First-principles data

Calculations on TiV2NbO8 in C2/m (+1.6% biaxial strain in the (010) plane) with MACE-MPA-0 (machine-learned potential) yield an energy relative to the unstrained cell of 4.268 meV/atom and a mean in-plane stress, positive in tension of 3.813 GPa.